First-principles data

formula & symmetry & case & theory & remark & result \\
\hline
ordered Hf₀.₅Zr₀.₅O₂ & No. 2 & point defect Re_Hf, alloy with an ordered atomic arrangement & DD-RSH-CAM & - & closest rhenium–oxygen distance, charge state 0 1.95 Å; Re off-site displacement, q = 0 0.25 Å; closest rhenium–oxygen distance, charge state -1 2.00 Å; Re off-site displacement, q = -1 0.22 Å; closest rhenium–oxygen distance, charge state -3 2.04 Å; Re off-site displacement, q = -3 0.65 Å \\
amorphous indium gallium oxide with an atomic In:Ga ratio of 1:5 & - & Ga atom (bonded to 5 O; 3.95 Å from the defect) (the higher in coupling of 2 such) at an O vacancy holding one H (charge -1; as H on metal; the missing O was bonded to 3 Ga; nearest metals Ga at 1.8 Å, Ga at 1.8 Å, Ga at 2.6 Å, Ga at 3.4 Å and Ga at 3.5 Å) & HSE06 on r2SCAN geometries & such values missed their lab check; a learned potential made the glass; metals trap two of the electrons, and in HSE06 such forms are almost never as stable as charge +1; includes a lasting rearrangement of the glass & C_Q (e²qQ/h) of ⁷¹Ga -12.7 MHz \\
the reaction HCHO* → CH2* + O* on Ru(0001) precovered with 2.9 PF3 per nm² & - & 1.02 nm² cell & harmonic transition-state theory on r2SCAN+rVV10//rev-vdW-DF2 & the same calculation in rev-vdW-DF2 missed its lab check on clean surfaces' barriers & log10 of the rate constant of the forward reaction in s⁻¹ at 200 °C 3.9; log10 of the rate constant of the forward reaction in s⁻¹ at 300 °C 5.6; log10 of the rate constant of the forward reaction in s⁻¹ at 400 °C 6.8; log10 of the reverse rate constant in s⁻¹ at 300 °C, per site at unit coverages -5.6 \\
AlN(10-10) with one OH on each top Al and one H on each top N, after 6.5 OH per nm² are replaced by Br & - & reaction OH(surface) + 1/2 Br2(g) → Br(surface) + 1/2 O2(g) + 1/2 H2(g), A = 0.93 nm² per surface cell & rev-vdW-DF2//r2SCAN+rVV10 & not checked against measurements; the starting surface has a lower form & integral reaction energy at this coverage, averaged from zero coverage 2.15 eV \\
wurtzite ZnO with scandium substituted on 8.33% of cation sites and a compensating cation-vacancy concentration of 4.17% of cation sites & - & fully relaxed Zn₄₂Sc₄O₄₈ supercell, one special quasi-random structure & HSE06 & not checked against measurements; functionals disagree widely & k_t² 33.3 % \\
interstitial H in amorphous In2O3 (in cells of 150 atoms) & - & N = 150 atoms, sample 3 & HSE06 (relaxed in HSE06) + transition-state theory with r2SCAN prefactors & a learned potential made the glass; the activation energy is too high, to judge by measurements on In-Ga-Zn oxides & defect diffusivity at 100 °C in charge state +1, as log10(D in cm²/s) -17.5; defect diffusivity at 200 °C in charge state +1, as log10(D in cm²/s) -14.2; defect diffusivity at 300 °C in charge state +1, as log10(D in cm²/s) -12.2; defect diffusivity at 400 °C in charge state +1, as log10(D in cm²/s) -10.7 \\
anatase TiO₂(001) with a terminal hydroxyl coverage of 4.7 OH/nm² & - & reaction O-H* + TiBr4 → O-TiBr3* + HBr (first ligand exchange), lateral cell area of 1.28 nm² & transition-state theory on rev-vdW-DF2//r2SCAN+rVV10 & r2SCAN+rVV10 missed its lab check on barriers; a lower path may exist; other bonds change too & log10(k/s⁻¹) from the adsorbed state at 100 °C 3.5; log10(k/s⁻¹) from the adsorbed state at 200 °C 5.5; log10(k/s⁻¹) from the adsorbed state at 300 °C 6.8; log10(k/s⁻¹) from the adsorbed state at 400 °C 7.7 \\
adsorbate-free Cu (111) facet & - & C atom (bonded to H and 2 C, and to Cu of the surface; one of 2 alike) of intact adsorbed ScCp3, adsorbate coverage of 1.14 per nm² & PBEsol ΔSCF on r2SCAN+rVV10 geometries & its lab check passed, but had no case like this; partly dissociated, with a bond stretched by over 18% & C 1s BE (vs. EF, one-point calibration to experiment) 284.26 eV \\
InAlP2 (P-4m2) with S on 6.25% of the P sites (1.4×10²¹ cm⁻³) & - & ordered alloy, periodic array of neutral dopants, at the undoped r2SCAN lattice, no spin-orbit coupling & TASK on r2SCAN geometries & the same calculation in HSE06 missed its lab check & optical effective mass of the undoped host in the rigid-band approximation at the same electron concentration 0.455 mₑ; bare plasma frequency ωp of the pristine host under rigid-band n-type doping to the same carrier density 2.03 eV \\
hydroxylated monoclinic HfO2(-111), with 2.3 terminal OH and 2.3 bridging OH per nm² & - & C atom (bonded to O and Co, and to O of the surface) of intact adsorbed Co(CO)3(NO), coverage 0.76 per nm² & PBEsol ΔSCF on r2SCAN+rVV10 geometries & its lab check passed, but had no case like this; a bond of the surface opens; less sure, as electrons probably drifted into a level that the hole pulls down & C 1s binding energy (referenced to the vacuum level of the adsorbate-free surface, calibrated to one measured line) 292.36 eV \\
Ta(NMe2)5 adsorbed on bare β-Si3N4(0001) & - & 0.67 intact molecules per nm² & r2SCAN+rVV10 & not checked against measurements; the surface is metastable, as it has a lower form; at best metastable, as a reacted form is lower in r2SCAN+rVV10 & binding energy to the surface (negative if bound) -4.10 eV \\
boron nitride & No. 216 & Br hopping between interstitial positions, path: the lowest for long-range travel, charge +1 & HSE06 & not checked against measurements & lowest eigenvalue of the saddle-point elastic dipole tensor relative to the orientation-averaged ground state (positive for lattice expansion) -21.4 eV; intermediate principal component of the activation elastic dipole, saddle point minus orientation-averaged ground state (positive if it expands the crystal) 0.3 eV; largest principal value of the saddle-point elastic dipole tensor relative to the orientationally averaged ground-state dipole tensor (positive for lattice expansion) 25.5 eV \\
detachment of the CCHCHCHCH ring from Pt(cyclo[CCHCHCHCH])(CH₃)₃* on Pt(111), with the ring and Pt(CH₃)₃ both remaining adsorbed & - & - & rev-vdW-DF2 & this method puts whole depositions too far uphill; an adsorbate's ring lies on the surface, and has nearly left its metal; a pose with a barely broken bond is lower & surface reaction energy ΔE, each adsorbate in its own cell -0.04 eV \\
hydroxylated α-cristobalite SiO₂(101) (single silanols, 4.9 OH/nm²) & - & reaction O-AlCl2* + N2H4 → O-AlCl(NHNH2)* + HCl (co-reactant's ligand exchange; following O-H* + AlCl3 → O-AlCl2* + HCl; the grafted Al is bonded to one O and one OH of the surface), lateral cell size 1.63 nm² & r2SCAN+rVV10 & the saddle covers only part of the step; so low a frequency is only rough & lower bound on the imaginary frequency of the transition state 48 cm^-1 \\
WN & Pm-3m & Sb on W's site, rich limits set by the pure elements or spontaneous vacancies, ignoring other compounds & RPBE on r2SCAN geometries & not checked against measurements & heat of solution of bulk antimony at the W-rich limit 4.90 eV; heat of solution of bulk antimony at the N-rich limit 4.42 eV \\
a shorted capacitor of tetragonal (P4mm) PbZr0.5Ti0.5O3 (001) between Ag(001) electrodes & - & 16 cation planes thick, ending in (Zr,Ti)O2 below and PbO above, ordered alloy, fcc Ag strained to fit the film, single domain, polarized away from the top interface & r2SCAN+rVV10 & the same calculation in HSE06 missed its lab check; an interface reacted & electron barrier Φe at the interface with negative bound polarization charge 1.52 eV; electron Schottky barrier height with polarization pointing toward the interface 0.32 eV; Schottky barrier for holes ΦBp (P away from the contact) 1.30 eV; EF − EV at the interface that the polarisation points towards 2.49 eV \\
reaction ScCp3(g) + 3/2 [AlI3]2(g) + 6 H2(g) → Al3Sc(s) + 3 CpH(g) + 9 HI(g) & - & - & ωB97M(2) with measured sublimation enthalpies and rev-vdW-DF2's formation energy of the solid & the same calculation in ωB97M-V missed its lab check & heat of reaction at 298 K (ΔH) 11.86 eV \\
amorphous indium zinc oxide with an atomic In:Zn ratio of 5:1 & - & Zn atom (neighbours O at 1.95, 2.03 and 2.06 Å; H at 1.67 Å; nearest metal In at 3.01 Å; 1.67 Å from the defect) at an O vacancy holding two H (charge +2; as one H on metal and a hydroxyl; the missing O was bonded to 2 In and 1 Zn; nearest metals Zn at 1.8 Å, In at 2.2 Å, In at 2.5 Å, In at 3.4 Å and In at 3.4 Å) & HSE06 on r2SCAN geometries & such values missed their lab check; a learned potential made the glass & ⁶⁷Zn quadrupole coupling C_Q (eQV_zz/h) 17.9 MHz; η (EFG) 0.39 \\
gaseous Ga(Me-amd) & - & name: (N,N'-dimethylacetamidinato)gallium & binary-encounter-Bethe (BEB) theory on G0W0 levels//ωB97X-D3(BJ) & not checked against measurements & electron energy at the ionization cross section maximum 73 eV \\
amorphous phase of In-Ga-Zn-O with 3:2:1 cation stoichiometry & - & Ga atom (bonded to 3 O and 1 H; to 4 O without the defect; 1.79 Å from the defect) at an O vacancy holding one H (charge +1; as H on metal; the missing O was bonded to 2 In and 2 Ga; nearest metals Ga at 1.8 Å, Ga at 2.1 Å, In at 2.5 Å, In at 2.6 Å and In at 3.6 Å) & r2SCAN & not checked against measurements; a learned potential made the glass; without the cell's charged background, about 0.2 eV higher per unit of positive charge; with the core hole its sign may differ & Ga 1s binding energy shift in the initial-state approximation, relative to the Ga mean in the pristine film 0.62 eV; initial-state ΔBE(Ga 1s) vs. the same atom without the defect 0.37 eV \\
interstitial O near the monoclinic HfO₂(001)/amorphous SiO₂ interface & - & 0.3 Å into the monoclinic HfO2 from interface 2, bonded to 2 O at charge +2, bonded to 2 Hf + 1 Si at charge -2 & HISS & one site in one model; the same calculation in HSE06 missed its lab check & effective correlation energy U_eff at charge state -1 -0.47 eV \\
3C-carborundum & - & nearest-neighbor Al_Si–V_C pair, ground-state structure at each charge state q & HSE06 & not checked against measurements & lowest principal value of the force dipole tensor at defect charge q = +1, Fermi level at the top of the valence band (positive when it dilates the crystal) 0.4 eV; middle eigenvalue of the elastic dipole tensor, charge state +1, EF at the valence band maximum (positive for lattice expansion) 3.1 eV; highest elastic dipole principal value for the defect with charge +1, Fermi level at the top of the valence band (expansion positive) 3.1 eV \\
amorphous indium zinc oxide with an atomic In:Zn ratio of 1:5 & - & Zn atom (bonded to 4 O at 1.94 to 2.08 Å), defect-free, melt-quenched sample 5 & r2SCAN with semicore states & such values missed their lab check; a learned potential made the glass; the sign means little, as η is near 1 & ⁶⁷Zn quadrupole coupling C_Q (eQV_zz/h) -16.9 MHz \\
clean hexagonal La₂O₃(0001) surface after substitution of 0.8 O nm⁻² by 2 F each & - & reaction O(surface) + 2 HF(g) → 2 F(surface) + H2O(g), A = 1.20 nm² per surface cell & HSE06//r2SCAN+rVV10 & not checked against measurements & integral reaction energy at this coverage, averaged from zero coverage -2.31 eV \\